Simulation summary

| Compound | Space group | Case | Method | Remark | Result |
|---|---|---|---|---|---|
| alpha-quartz SiO2 | P3221 | Al on Si's site next to As on Si's site, charge +1, spin 1/2, about C1 symmetry, nucleus: As with 4 O at 1.65 to 1.68 Å, part of the defect, 4.05 Å from the atom with the most spin | r²SCAN on HSE06 geometries | HSE06, which gave the structure, may spread the hole too far | quadrupole coupling eQVzz/h of ⁷⁵As -33.0 MHz; net spin on the atom (in its Voronoi cell) 0.000 electrons |
| gallium monoarsenide (GaAs) | - | point defect Vac_Ga, charge 0, spin 3/2, about C3v symmetry, nucleus: As with 3 Ga at 2.45 to 2.46 Å, 3.85 Å from the atom with the most spin, mean of 3 alike | PBEsol on HSE06 geometries | not a gapped ground state in this method; rough, as it's sensitive to the k-mesh | quadrupole coupling eQVzz/h of ⁷⁵As 17.3 MHz |
| diamond cubic Si | Fd-3m | As on Si's site next to interstitial N, charge +1, spin 1/2, about C1 symmetry, nucleus: As with 4 Si at 2.40 to 2.42 Å, part of the defect, 4.57 Å from the atom with the most spin | r²SCAN on HSE06 geometries | this charge is never the stable one | quadrupole coupling eQVzz/h of ⁷⁵As -17.3 MHz; net spin on the atom (in its Voronoi cell) 0.008 electrons |
| β-Ga2O3 | C2/m | As on O's site, charge +2, spin 1/2, on the O site with 3 Ga at a mean 1.91 Å, about C1 symmetry, nucleus: As with 1 O at 1.83 Å and 2 Ga at 2.31 to 2.48 Å, part of the defect and with the most spin | DD-PBE0 on HSE06 geometries | this charge is never the stable one | quadrupole coupling eQVzz/h of ⁷⁵As -342 MHz; net spin on the atom (in its Voronoi cell) 0.565 electrons |
| 4H-SiC | P63mc | As on Si's site next to O on C's site, 4H polytype, charge +2, spin 1/2, on the hexagonal site of C and the quasi-cubic site of Si, about Cs symmetry, nucleus: As with 3 C at 1.90 Å, part of the defect and with the most spin | r²SCAN on HSE06 geometries | - | quadrupole coupling eQVzz/h of ⁷⁵As 10.5 MHz; net spin on the atom (in its Voronoi cell) 0.449 electrons |